compound & symmetry & case & method & remark & result \\
\hline
surface of dried amorphous SiO2, with exposed Si atoms under strain and 1.4 free OH per square nanometre & - & C atom (in C5HF6O2; bonded to 3 F and C; C-F 1.33 to 1.35 Å, C-C 1.52 Å) of reacted hexafluoroacetylacetone (enol) (split into C5HF6O2 (on Si) and H (on O)), areal coverage of 0.69 per square nanometer & PBEsol ΔSCF on r2SCAN+rVV10 geometries & not checked against measurements; one small patch, and a learned potential made the glass; the surface is metastable, as it has a lower form; other products may be lower & core-level C 1s binding-energy shift (relative to C bonded to 3 F and C in gaseous Hhfac, 1.32, 1.34, 1.35 and 1.54 Å from its heavy neighbours) -0.35 eV \\
gaseous tungsten hexafluoride (WF6) & - & F atom (bonded to W; one of 6 alike), isolated molecule & r2SCAN+rVV10 & - & bond length F-W 1.84 Å \\
elementary step CH3CO* + * → CH3C* + O* on Mo(111) & - & - & harmonic transition-state theory on rev-vdW-DF2 & this method missed its lab check on barriers & log10 of the forward rate constant in s⁻¹ (200 °C) 9.6; log10 of the forward rate constant in s⁻¹ (300 °C) 10.2; log10 of the forward rate constant in s⁻¹ (400 °C) 10.7; log10 of the backward rate constant in s⁻¹ (300 °C, per site at unit coverages) -1.7 \\
GaAs:Se (F-43m, N_Se = 8.1×10²⁰ cm⁻³, 3.7% of As sites) & - & periodically doped with neutral impurities, r2SCAN cell parameters from before doping, excluding SOC & LAK on r2SCAN geometries & not checked against measurements & shift on doping of the lowest level into which the conduction band edge splits -0.167 eV; spectral weight of the lowest level into which the conduction band edge splits 80 %; shift on doping of the second-lowest level into which the conduction band edge splits 0.213 eV; spectral weight of the second-lowest level into which the conduction band edge splits 19 % \\
a-Mo54Si36C10 & - & structure obtained by quenching the liquid & r2SCAN on PBEsol geometries & a learned potential made the glass & density of states at the Fermi level 0.53 states/(eV atom) \\
OsTiSi & #46 & DFT-r2SCAN optimised structure, c0 < a0 < b0 & DFT (PBEsol) & - & mean Fermi velocity 2.78 ×10⁵ m/s \\
CF4 on the Si(100)-(2×1):H surface, one H on every dimer atom & - & molecularly adsorbed at 0.85 per nm² & rev-vdW-DF2//r2SCAN+rVV10 & not checked against measurements & adsorption energy (negative if bound) -0.14 eV \\
Ge-doped o-ZrO2 (Pca2₁) at 12.5% of the cation sites, with the dopants layered in successive adjacent cation planes perpendicular to a & - & stress: 0, cell: Zr28Ge4O64, polarization reversal path: lowest found without constraints, formula units switched: 32 & HSE06 on r2SCAN+rVV10 geometries & not checked against measurements & switching barrier 16.6 meV per formula unit \\
a vacancy of Te in free-standing monolayer GaTe & - & - & r2SCAN+rVV10 & such values missed their lab check & transition level above valence band (+2/+1) -0.28 eV; transition level below conduction band (+2/+1) 2.12 eV; transition level relative to the vacuum level (+2/+1) -5.81 eV; transition level above valence band (+1/0) -0.02 eV; transition level below conduction band (+1/0) 1.87 eV; transition level relative to the vacuum level (+1/0) -5.56 eV \\
gaseous HfI(NMe2)3 & - & name: tris(dimethylamido)iodohafnium & binary-encounter-Bethe (BEB) theory on Hartree-Fock orbitals with an ωB97M-V threshold & not checked against measurements; Hartree-Fock's electronic state may differ from DFT's & total electron-impact ionization cross section at 70 eV 32.4 Å²; total electron-impact ionization cross section at 100 eV 31.3 Å²; total electron-impact ionization cross section at 200 eV 24.5 Å²; total electron-impact ionization cross section at 500 eV 14.3 Å²; total electron-impact ionization cross section at 1000 eV 8.62 Å² \\
gaseous SnMe3(SMe) & - & name: (methanethiolato)trimethyltin & ωB97M-V//ωB97X-D3(BJ) & the ion is at best metastable & share of the extra electron's orbital in the relaxed anion that lies outside the free atoms' occupied shells 5 %; root-mean-square radius of the extra electron's orbital in the relaxed anion 2.4 Å \\
hafnon (HfSiO4) & - & Ti_i diffusion, path: the lowest for long-range travel along one line, charge +2 & DFT (PBEsol) & the supercell may bias an open shell's anisotropy; not checked against measurements & slope of the migration barrier with tensile biaxial strain in the (001) plane -76 meV/%; slope of the migration barrier with tensile strain under uniaxial stress along [100] (minimum over orientations) -43 meV/%; slope of the migration barrier with tensile strain under uniaxial stress along [100] (maximum over orientations) -29 meV/% \\
gas-phase reaction SeH(iBu) → SeH2 + Me2C=CH2 & - & - & ωB97M-V//PBE0-D3(BJ) in PySCF & not checked against measurements & activation enthalpy at 298 K (one step) 273.8 kJ/mol \\
sinoite (Si2N2O) & - & Zn_Si, charge +1, spin 3/2, about C1 symmetry, nucleus: O with 2 Si at 1.61 to 1.64 Å, 3.57 Å from the atom with the most spin & HSE06 hybrid DFT & not fully relaxed & net p spin on the atom (in its PAW sphere) 0.022 electrons \\
gas-phase dissociation HNEtMe⁺ → CH3NHCHCH3 + H⁺ & - & parent molecule: ethylmethylamine & ωB97M-V//ωB97X-D3(BJ) & not checked against measurements & dissociation energy at 0 K 9.21 eV \\
Sn on B's site beside Cl on N's site in free-standing monolayer h-BN & - & - & dielectric-dependent range-separated hybrid r2SCAN & the conduction band edge is a weakly bound state; such values missed their lab check & transition level below conduction band (+1/0) 5.29 eV; transition level below conduction band (0/-1) 2.84 eV \\